Within r2SCAN, a Zn atom (bonded to 4 O; 2.42 Å from the defect) at interstitial H (charge +1; as a hydroxyl; nearest metals Ga at 2.4 Å, Zn at 2.4 Å, Zn at 2.4 Å, Zn at 2.7 Å and Zn at 2.9 Å) in amorphous Ga-Zn oxide (Ga:Zn = 1:2) (remark: such values missed their lab check; a learned potential made the glass; includes a lasting rearrangement of the glass) is found to have a nuclear quadrupole coupling constant C_Q of ⁶⁷Zn of -11.9 MHz and an electric-field-gradient (EFG) asymmetry η of 0.58.